Calculated properties

r2SCAN+U predicts that tetragonal cupric chromite (I41/amd) has a wavenumber of the strongest IR band of 486 1/cm, an IR intensity of the strongest mode of 1499 km/mol per formula unit, a total IR intensity per unit volume of 64.19 km/mol per Å³, a ratio of strongest-line to total infrared intensity (I_max/I_tot) of 33 % and an ω_max(Γ) without LO-TO splitting of 646 1/cm.
r2SCAN+U predicts that Co4Cu3BiO12 (Im-3) has a wavenumber of the strongest IR band of 607 1/cm, an IR intensity of the strongest mode of 4474 km/mol per formula unit, a total IR intensity per unit volume of 48.31 km/mol per Å³, a ratio of strongest-line to total infrared intensity (I_max/I_tot) of 51 % and an ω_max(Γ) without LO-TO splitting of 683 1/cm.